First-principles data

We ran LAK on r2SCAN geometries on a Ga atom (bonded to 4 O; 3.67 Å from the defect) at interstitial H (charge +1; as a hydroxyl; nearest metals Zn at 2.3 Å, Ga at 2.5 Å, In at 2.6 Å, Zn at 2.8 Å and In at 2.9 Å) in low-density amorphous InGaZnO4 (5.53 g/cm³) (remark: such values missed their lab check; a learned potential made the glass) and found that its gallium-71 quadrupolar coupling C_Q is -19.5 MHz.
When the reaction cyclo[C(C)CCHC(CC)CHCH]* → CCHC(CC)CHCHCC* on Ru(0001) precovered with 9.8 O per nm² (slab area 1.02 × 10⁻¹⁴ cm² per cell) is calculated with harmonic transition-state theory on optB88-vdW//rev-vdW-DF2 (remark: the same calculation in rev-vdW-DF2 missed its lab check on clean surfaces' barriers; the layer rearranges into a higher form than its reference, and a lower one may exist; an adsorbed state may be short-lived), the 300 °C reverse rate constant, log10(k/s⁻¹) is 6.8.
When a C atom (bonded to H, 2 C and Ru, and to Hf of the surface) of intact adsorbed RuCp2 on (-111)-oriented monoclinic HfO2 after surface hydroxylation (2.3 × 10¹⁴ terminal and 2.3 × 10¹⁴ bridging OH groups/cm²) (surface concentration Γ = 0.76 nm⁻²) is calculated with HSE06 ΔSCF on r2SCAN+rVV10 geometries (remark: its lab check passed, but had no case like this), the C 1s XPS peak position on a binding-energy scale zeroed at the adsorbate-free surface's vacuum level and calibrated with one measured line is 289.79 eV.
When a nearest-neighbor B_Si–V_O pair in alpha-quartz silicon dioxide [P3221] (net spin moment: 0 μB for charge +1, 1 μB for charge 0, metastable defect configuration for charge +1) is calculated with HISS + one-dimensional multiphonon theory with HSE06 coupling (remark: the carrier changes its orbital on the way; such values missed their lab check badly, and real capture can be far faster), the direct non-radiative multiphonon capture cross-section for holes at 300 K, defect initially in charge state 0 is 3.5e-22 cm².